At the PET-OMat-S (machine-learned potential) level, a neutral Ta-on-Mo antisite (Ta_Mo) in MoN₆Ta₂W₃ (P3m1) (48-atom cell, from the pure elements) shows an E_f of -1.05 eV.
According to DFT-r2SCAN, a neutral Hf vacancy (V_Hf) in GeHfPt (P31m) (27-atom cell, from the pure elements) has an E_f of 2.32 eV.
At the DFT-PBEsol level, a neutral Mn-on-Pt antisite (Mn_Pt) (site 3 of 3) in MnPt₅ (C2/m) (36-atom cell, Mn-rich) shows an E_f of -0.88 eV.
According to DFT-r2SCAN, a neutral Ta-on-Li antisite in Li3BaTa4O12 (Im-3) (40-atom cell, from the pure elements) has an E_f of 4.96 eV.
At the DFT-HSE06 level, a neutral Se vacancy (site 2 of 2) in Y4GaTeSe2 (P2/m) (32-atom cell, from the pure elements) (remark: doubtful: it includes the strain energy of another functional's geometry) shows an E_f of 4.62 eV.
According to MACE-MPA-0 (machine-learned potential), neutral interstitial Li (Liᵢ) in As₂Ge₃P (C2/m) (36-atom cell, from the pure elements) (remark: doubtful: it includes the strain energy of another functional's geometry) has an E_f of -0.88 eV.
According to SG4, a neutral Si vacancy in CaPd2GeSi (P4/nmm) (40-atom cell, from the pure elements) (remark: doubtful: it includes the strain energy of another functional's geometry) has an E_f of 2.24 eV.
According to DFT-r2SCAN, a neutral Mn vacancy (V_Mn) in MnTe₄Ti (P3̄m1) (24-atom cell, from the pure elements) (remark: doubtful: it includes the strain energy of another functional's geometry) has an E_f of 2.63 eV.